Relaxed structures from a DFT study of interstitial O near the interface of orthorhombic HfO2(100) on amorphous SiO2

They can include metastable forms and reference structures, such as a clean host or a free molecule. Learned potentials proposed many of the starting structures, and made any amorphous part.

A periodic cell (Hf100O349Si74, charge -2), relaxed in HSE06:
523
Lattice="11.312 11.2991 0 -11.2096 11.2991 0 0 0 25.829" pbc="T T T"
O -1.613 7.964 0.016
O -0.089 10.211 0.036
O -1.559 19.264 0.007
O -0.049 21.509 0.025
O 2.88 6.005 0.144
O -4.496 12.369 0.134
O -6.317 7.625 0.221
O 4.945 7.63 0.205
O 6.764 12.374 0.16
O 2.932 17.299 0.163
O 0.354 6.768 0.314
O -4.02 8.839 0.263
O 7.243 8.842 0.268
O -1.934 13.201 0.284
O 9.324 13.202 0.295
O 0.4 18.059 0.319
O -8.821 10.91 0.379
O 2.452 10.918 0.384
O 4.923 15.434 0.432
O -6.338 15.45 0.402
Hf -8.823 13.125 0.947
Hf -2.191 4.112 0.969
Hf 1.097 4.964 0.976
Hf 2.46 13.127 0.957
Hf -2.131 15.412 0.951
Hf 1.146 16.255 0.975
Hf -7.713 9.297 1.109
Hf 3.556 9.3 1.095
Hf -0.007 8.566 1.197
Hf 0.047 19.867 1.19
Hf 4.619 5.871 1.292
Hf -4.452 10.682 1.256
Hf 6.809 10.681 1.266
Hf -5.341 14.092 1.34
Hf 4.675 17.16 1.303
Hf -3.068 7.371 1.409
Hf -0.788 11.907 1.435
Hf 10.468 11.901 1.442
Hf 5.93 14.082 1.379
Hf -3.01 18.672 1.403
O -2.505 10.707 1.742
O -0.4 3.691 1.846
O 8.756 10.698 1.753
O -6.991 12.897 1.766
O 4.277 12.891 1.791
O -0.34 14.987 1.838
O -4.702 6.177 1.883
O 1.858 8.434 1.892
O -4.646 17.475 1.855
O 1.909 19.714 1.891
O 0.943 1.082 2.437
O 1.996 3.382 2.418
O -5.94 10.042 2.395
O 5.307 10.032 2.372
O 0.996 12.385 2.443
O -3.549 14.615 2.404
O 7.723 14.604 2.432
O 2.068 14.681 2.434
O -1.317 19.193 2.546
O -2.405 5.587 2.576
O 3.176 5.56 2.628
O -7.108 7.868 2.647
O -1.377 7.903 2.555
O 4.156 7.861 2.619
O -2.347 16.88 2.557
O -0.272 10.189 2.668
O -4.755 12.309 2.704
O 6.508 12.294 2.743
O 3.26 16.852 2.659
O -0.205 21.48 2.657
O 0.71 6.128 2.931
O 0.774 17.408 2.936
O -3.78 8.633 2.982
O 7.487 8.619 2.998
O -8.234 10.658 2.994
O 3.017 10.675 3.014
O -5.933 15.303 3.002
O 5.346 15.299 3.031
O -1.498 1.597 3.118
O -1.445 12.92 3.1
Hf 0.243 2.834 3.613
Hf 2.426 7.301 3.609
Hf -6.612 11.801 3.594
Hf 4.656 11.778 3.634
Hf 0.315 14.134 3.611
Hf -4.177 16.383 3.627
Hf 2.468 18.584 3.618
Hf -4.222 5.076 3.654
Hf -2.024 9.655 3.714
Hf 9.254 9.653 3.722
Hf 3.397 4.042 3.986
Hf -0.992 6.28 4.019
Hf -5.621 8.545 3.968
Hf 5.638 8.535 3.951
Hf -9.989 10.822 3.969
Hf 1.256 10.839 3.971
Hf -3.301 13.097 4.01
Hf 3.482 15.347 4.027
Hf -0.945 17.584 4.014
Hf 7.956 13.051 4.075
O 5.768 6.467 4.422
O -7.746 13.246 4.411
O -0.948 4.241 4.511
O -5.45 6.492 4.477
O 1.259 8.759 4.505
O -3.207 11.048 4.509
O 3.569 13.262 4.471
O -0.894 15.518 4.507
O 1.302 20.038 4.499
O 8.063 10.997 4.558
O 0.553 1.283 4.991
O -1.729 8.075 5.045
O -6.213 10.311 5.005
O 5.072 10.264 4.96
O 0.553 12.585 5.01
O -3.937 14.846 5.033
O -1.669 19.373 5.04
O 2.734 5.795 5.093
O 7.325 14.838 5.056
O 2.786 17.094 5.109
O 1.66 3.539 5.198
O -2.825 5.803 5.202
O -7.325 8.038 5.241
O 3.902 8.025 5.192
O -0.585 10.337 5.244
O 1.736 14.827 5.207
O -2.768 17.089 5.153
O -0.499 21.65 5.226
O -5.062 12.603 5.29
O 6.253 12.545 5.386
O 0.177 6.52 5.717
O -4.335 8.794 5.672
O -8.79 11.043 5.698
O 2.462 11.072 5.686
O -2.1 13.288 5.739
O 9.248 13.368 5.718
O -6.645 15.478 5.696
O 4.723 15.549 5.716
O 0.211 17.808 5.721
O 6.865 8.672 5.759
Hf 4.54 6.28 6.229
Hf -8.882 13.107 6.246
Hf -2.186 4.076 6.285
Hf 0.07 8.593 6.261
Hf -4.447 10.868 6.264
Hf 2.342 13.099 6.28
Hf -2.131 15.341 6.269
Hf 4.601 17.605 6.272
Hf 0.097 19.908 6.259
Hf 6.889 10.717 6.437
Hf 3.592 9.623 6.54
Hf -3.181 7.403 6.587
Hf -7.631 9.632 6.6
Hf -0.893 11.926 6.605
Hf 10.454 11.988 6.574
Hf -3.177 18.553 6.612
Hf 1.364 5.123 6.659
Hf 5.89 14.132 6.665
Hf -5.371 14.205 6.66
Hf 1.386 16.406 6.651
O -4.839 17.109 6.895
O -4.865 6.224 7.106
O 1.905 8.489 7.135
O -2.627 10.775 7.147
O 8.801 10.981 7.099
O -7.082 12.996 7.142
O -0.282 15.173 7.117
O 1.959 19.803 7.106
O -0.352 3.988 7.16
O 4.136 13.105 7.206
O 5.166 10.383 7.487
O 0.887 1.169 7.583
O -1.404 7.934 7.624
O -5.865 10.192 7.625
O 0.872 12.43 7.58
O -1.458 19.315 7.625
O 3.15 5.661 7.682
O -3.589 14.713 7.721
O 7.662 14.734 7.698
O -2.304 16.853 7.718
O 3.171 16.94 7.665
O -2.514 5.673 7.82
O -7.01 7.938 7.844
O 4.33 7.946 7.783
O -0.274 10.169 7.798
O -0.148 21.494 7.772
O 2.007 3.409 7.908
O -4.707 12.447 7.927
O 2.022 14.686 7.928
O 6.544 12.469 8.019
O 0.775 6.25 8.344
O -3.766 8.527 8.326
O 7.288 9.636 8.267
O 0.771 17.565 8.315
O -1.489 1.811 8.425
O -8.177 10.761 8.354
O 2.993 10.781 8.361
O -1.481 13.025 8.415
O -5.996 15.144 8.432
O 5.295 15.274 8.418
O -3.88 18.603 8.543
Hf 9.204 9.823 8.821
Hf 2.523 18.696 8.842
Hf 0.208 2.902 8.934
Hf -4.341 5.206 8.886
Hf 2.555 7.414 8.866
Hf -2.087 9.707 8.858
Hf 4.743 11.888 8.918
Hf -6.491 11.954 8.917
Hf 0.216 14.172 8.926
Hf -4.308 16.573 8.856
Hf -10.021 10.809 9.134
Hf 1.195 10.781 9.142
Hf -1.081 6.402 9.165
Hf 5.814 8.557 9.228
Hf -1.101 17.744 9.151
Hf 3.431 4.05 9.348
Hf -5.592 8.676 9.267
Hf 7.964 13.245 9.347
Hf -3.332 13.25 9.32
Hf 3.472 15.3 9.328
O 5.385 6.359 9.645
O 1.275 20.05 9.639
O -5.584 6.584 9.676
O 1.213 8.719 9.651
O -0.977 4.351 9.824
O -0.913 15.637 9.817
O -3.037 11.222 9.932
O -7.711 13.249 9.943
O 3.563 13.246 9.981
O 0.663 1.25 10.071
O 8.369 11.322 10.056
O 0.662 12.52 10.101
O -1.704 8.144 10.208
O -6.114 10.444 10.212
O 5.201 10.411 10.175
O 2.77 17.108 10.217
O -1.668 19.508 10.199
O 2.663 5.835 10.268
O -0.613 10.335 10.338
O -0.499 21.688 10.334
O -2.886 5.967 10.374
O -3.958 15.034 10.401
O 7.327 15.021 10.389
O -2.777 17.234 10.405
O -7.394 8.171 10.515
O 3.877 8.178 10.517
O 1.594 3.545 10.617
O -5.06 12.764 10.584
O 6.229 12.762 10.635
O 1.65 14.829 10.611
O -4.294 8.928 10.941
O -0.033 6.546 11.024
O 6.981 8.895 10.95
O 4.685 15.589 11.041
O 0.049 17.879 10.967
O -8.982 10.833 11.099
O 2.255 10.817 11.11
O -2.112 13.502 11.116
O -6.66 15.538 11.108
O -2.155 2.249 11.184
Hf 4.396 6.37 11.439
Hf 0.12 8.632 11.41
Hf 4.492 17.677 11.406
Hf 0.166 19.969 11.392
Hf -2.247 4.285 11.479
Hf -9.044 12.873 11.481
Hf 2.212 12.856 11.485
Hf -2.208 15.557 11.468
Hf -4.552 10.941 11.62
Hf 6.695 10.924 11.626
Hf -1.266 11.72 11.641
Hf 9.933 11.717 11.655
Hf 1.213 5.265 11.847
Hf -3.063 7.546 11.81
Hf 1.257 16.569 11.796
Hf -2.981 18.836 11.808
O -4.903 6.343 12.138
O 6.349 6.362 12.093
Hf -5.329 14.35 12.081
Hf 5.948 14.338 12.082
O 1.805 8.2 12.285
Hf -7.926 9.472 12.264
Hf 3.336 9.453 12.26
O 1.847 19.54 12.283
O -0.45 3.994 12.512
O -0.399 15.289 12.491
O 0.28 1.486 12.571
O 8.404 11.033 12.607
O -2.825 11.053 12.554
O 0.322 12.787 12.597
O 2.982 5.779 12.847
O 3.036 17.102 12.78
O -1.404 8.175 12.86
O -0.3 10.3 12.904
O -7.737 12.339 12.932
O 3.502 12.331 12.945
O -1.324 19.453 12.862
O -0.271 21.603 12.901
O -2.506 5.808 12.969
O -6.104 10.369 13.03
O 5.142 10.37 13.023
O -2.455 17.087 12.967
O -6.665 7.714 13.137
O -5.122 12.565 13.088
O 6.123 12.567 13.12
O 4.599 7.721 13.151
O 1.943 14.577 13.235
O -3.757 15.086 13.205
O 7.503 15.104 13.205
O 1.89 3.275 13.255
Si 0.279 2.861 13.385
Si 0.334 14.18 13.385
Si -5.183 7.211 13.542
Si 6.087 7.209 13.518
O 7.284 8.236 13.52
O -3.998 8.253 13.522
O -6.657 14.714 13.617
O 4.589 14.725 13.567
Si -6.427 11.822 13.734
Si 4.817 11.818 13.742
O 0.837 17.144 13.73
O 0.775 5.845 13.78
Si -0.952 9.273 13.985
Si -0.899 20.565 13.983
Si -3.471 5.152 14.115
Si -3.421 16.438 14.111
O 2.724 9.836 14.151
O -8.528 9.858 14.153
Si 2.251 6.102 14.325
Si 3.208 14.809 14.346
Si 2.314 17.417 14.267
Si 3.159 3.503 14.371
O -4.803 6 14.597
O -4.762 17.283 14.563
O -0.276 2.665 14.843
O 0.311 8.726 14.817
O -0.204 14.002 14.85
O 0.37 20.037 14.817
O -2.082 9.603 15.1
O 9.184 9.589 15.104
O 2.927 16.187 15.131
O 2.586 18.725 15.15
Si 1.95 20.217 15.139
O 2.858 4.865 15.183
O 2.526 7.42 15.192
Si 1.889 8.912 15.151
O -6.445 11.978 15.367
O 4.786 11.967 15.376
O 2.89 13.658 15.449
O -2.589 4.988 15.459
O -8.367 13.637 15.462
O -2.552 16.284 15.465
O -10.827 11.593 15.962
O 0.429 11.606 15.951
Si -0.238 1.758 16.171
Si -0.177 13.076 16.165
Si -7.114 13.119 16.331
Si 4.13 13.125 16.328
O -1.773 7.355 16.428
O -1.716 18.643 16.432
O -6.178 14.449 16.516
O 5.079 14.449 16.501
Si -2.071 8.944 16.59
O -1.729 12.879 16.568
O 9.525 12.85 16.588
Si -2.007 20.233 16.593
Si -1.88 5.77 16.692
O -9.431 9.513 16.67
O 1.811 9.527 16.675
Si -1.832 17.06 16.695
O -0.487 5.015 17.032
O -0.438 16.305 17.03
Si 0.575 10.466 17.116
Si 0.643 21.747 17.118
O 0.54 2.627 17.289
O 0.605 13.93 17.293
O -3.741 14.377 17.287
O 7.514 14.378 17.272
O -3.495 9.147 17.395
O 7.78 9.145 17.401
O -0.836 9.672 17.367
O -0.767 20.953 17.371
Si -5.198 14.885 17.718
Si 6.057 14.884 17.705
O -7.526 12.68 17.846
O 3.71 12.697 17.842
Si -2.544 13.468 17.823
Si 8.704 13.468 17.825
Si -0.223 3.807 18.09
O -2.659 5.569 18.078
Si -0.164 15.105 18.093
O -5.14 16.458 18.123
O 6.115 16.457 18.112
O -2.603 16.861 18.087
O -10.336 11.271 18.477
O 0.886 11.302 18.473
O -1.576 3.097 18.668
O -3.168 12.241 18.651
O 8.057 12.266 18.673
O -1.512 14.388 18.676
Si -4.207 8.904 18.857
Si 7.066 8.904 18.861
Si -3.956 5.803 18.968
O -5.664 14.057 19.023
O 5.584 14.06 19.01
Si -3.897 17.102 18.978
O 5.452 9.047 19.15
O -5.819 9.05 19.154
O 0.655 4.309 19.32
O -3.981 7.372 19.259
O 7.295 7.373 19.267
Si -6.964 13.149 19.309
Si 4.284 13.154 19.304
O 0.715 15.613 19.32
O 1.268 6.875 19.662
O 1.317 18.18 19.667
O -3.489 9.927 19.882
O 7.779 9.933 19.884
Si 0.333 10.922 19.941
Si 0.387 22.221 19.937
O 0.562 9.346 20.028
O 10.048 11.25 20.005
Si -2.79 11.374 19.952
Si 8.471 11.383 19.953
O -1.218 11.225 20.06
O -6.498 11.847 20.117
O 4.748 11.846 20.103
O 0.587 20.643 20.066
O -3.82 5.062 20.389
Si 1.152 5.415 20.35
O -8.19 8.702 20.385
O 3.081 8.687 20.39
O -7.924 13.959 20.352
O 3.331 13.961 20.356
O -3.764 16.36 20.399
Si 1.212 16.717 20.352
Si 1.543 8.207 20.543
Si -6.585 8.775 20.58
Si 4.686 8.773 20.576
Si 1.589 19.509 20.552
O 2.622 5.084 20.892
O 2.685 16.39 20.89
O -10.228 11.749 21.116
O 1.046 11.74 21.117
O -3.25 12.191 21.239
O 5.123 15.639 21.2
O -6.144 15.654 21.195
O -6.075 7.431 21.327
O 5.207 7.434 21.322
O 8.046 12.178 21.266
Si 3.555 3.894 21.404
Si 3.609 15.194 21.407
O 0.179 5.506 21.644
O 0.243 16.798 21.65
O -6.214 9.911 21.676
O 5.056 9.915 21.665
Si -6.533 11.481 21.695
Si 4.73 11.484 21.684
Si -4.642 15.916 21.676
Si 6.625 15.915 21.672
O 1.042 7.928 22.06
O 1.117 19.216 22.074
O -3.998 14.559 22.239
O 7.283 14.562 22.231
O -7.959 11.744 22.337
O 3.31 11.739 22.342
Si -3.982 12.966 22.411
Si 7.288 12.969 22.412
Si -9.53 11.964 22.541
Si 1.739 11.959 22.544
O -5.472 12.362 22.532
O 5.792 12.376 22.507
O -4.766 5.769 22.806
Si 0.447 6.609 22.81
O -4.716 17.066 22.813
Si 0.51 17.899 22.817
Si -5.802 7.018 22.873
Si 5.467 7.023 22.871
O 3.35 3.658 22.996
O 3.4 14.959 22.998
O 1.373 2.138 23.132
O 1.432 13.431 23.136
O 4.083 6.697 23.614
O -10.027 10.88 23.644
O 4.136 17.979 23.629
O -0.908 6.745 23.667
O -5.096 8.216 23.727
O 6.179 8.218 23.722
O 1.24 10.879 23.651
O -0.85 18.043 23.663
O 1.623 6.221 23.823
O -3.122 12.704 23.757
O 8.122 12.708 23.774
O 1.676 17.505 23.84
Si 2.494 2.844 24.115
Si 2.551 14.141 24.12
Si 2.827 6.956 24.641
Si 2.88 18.245 24.655
O -7.916 13.027 24.933
O 3.357 13.029 24.94
O 2.662 8.479 25.142
O 2.713 19.769 25.149
Si -5.396 8.666 25.234
Si 5.873 8.672 25.227
Si -10.121 11.058 25.233
Si 1.15 11.06 25.239
Si -1.111 6.422 25.261
Si -3.303 13.216 25.254
Si 7.952 13.221 25.271
Si -1.057 17.721 25.256
O 1.867 3.571 25.477
O -0.621 4.785 25.524
O 1.925 14.866 25.481
O -0.567 16.079 25.511
O -6.066 10.088 25.618
O 5.203 10.095 25.604
O -3.792 14.713 25.604
O 7.464 14.717 25.625
O 0.577 1.222 25.748
O -2.659 5.88 25.805
O 0.638 12.523 25.755
O -2.603 17.179 25.794
